{"compound": "GeHfTe", "space_group": "P4/nmm, #129", "method": "r2SCAN+rVV10", "net magnetization [μ_B/atom]": 0.00}
{"compound": "SrNi2Ga3", "space_group": "P6/mmm", "method": "DFT (r2SCAN)", "net magnetization [μ_B/atom]": 0.00}
{"compound": "ClGdO5Te2", "space_group": "Cmcm, #63", "method": "r2SCAN+rVV10", "net magnetization [μ_B/atom]": 0.78}
{"compound": "As4Cd3Cs2Sn", "space_group": "Ibam, #72", "method": "r2SCAN+rVV10", "net magnetization [μ_B/atom]": 0.00}
{"compound": "AlO6Sr2Ta", "space_group": "I4/m, #87", "method": "DFT (PBE)", "net magnetization [μ_B/atom]": 0.00}
{"compound": "NaSr2TcH6", "space_group": "Fm-3m", "method": "DFT (r2SCAN)", "net magnetization [μ_B/atom]": 0.00}
{"compound": "CuFLaSb", "space_group": "P4/nmm, #129", "method": "DFT (r2SCAN)", "net magnetization [μ_B/atom]": 0.00}
{"compound": "CoO3Ti", "space_group": "R3c, #161", "method": "r2SCAN+U", "net magnetization [μ_B/atom]": 0.00}
{"compound": "Dy3Tl2", "space_group": "P4/mbm, #127", "method": "DFT (PBE)", "remark": "4f moments left out", "net magnetization [μ_B/atom]": 0.00}
{"compound": "AlF6KTl2", "space_group": "Fm-3m, #225", "method": "hybrid DFT (HSE06)", "net magnetization [μ_B/atom]": 0.00}
{"compound": "CsMn2NS", "space_group": "I4mm, #107", "method": "r2SCAN+rVV10", "net magnetization [μ_B/atom]": 0.00}
{"compound": "RbOH", "space_group": "P21/c", "method": "DFT (PBE)", "net magnetization [μ_B/atom]": 0.00}
{"compound": "EuNi2Sb2", "space_group": "I4/mmm, #139", "method": "DFT (r2SCAN)", "net magnetization [μ_B/atom]": 0.00}
{"compound": "CrO2", "space_group": "Cmcm, #63", "method": "r2SCAN+U", "net magnetization [μ_B/atom]": 0.00, "expt.": "CrO2 (P42/mnm): saturation moment per atom 0.69 μB (low-temperature saturation value)"}
{"compound": "La2MgO4", "space_group": "I4/mmm, #139", "method": "DFT (r2SCAN)", "net magnetization [μ_B/atom]": 0.00}
{"compound": "AuCaSb", "space_group": "F-43m, #216", "method": "hybrid DFT (HSE06)", "net magnetization [μ_B/atom]": 0.00}